Calculated properties

crystal; space group; case; functional; remark; κ_lat(300 K) at a defect concentration of 1×10¹⁷ cm⁻³ [W/m-K]; 300 K lattice thermal conductivity at a defect density of 1E18 cm-3 [W/m-K]; κL at 300 K with 1 × 10¹⁹ defects/cm³ [W/m-K]; lattice thermal conductivity at 300 K for a defect concentration of 1 × 10²⁰ cm⁻³ [W/m-K]
3C-SiC; No. 216; H on the C site (H_C), +1 charge state, H relaxes to an interstitial-like position next to the vacated site, phonon scattering by free carriers not included; PBEsol (partly with r2SCAN force constants) + T-matrix and Boltzmann transport; "the same calculation in r2SCAN missed its lab check on dopants that give free carriers; the defect's scattering is probably a little low; may not be converged in the phonon mesh; from a small supercell, whose images affect the defect strongly"; 480; 458; 350; 171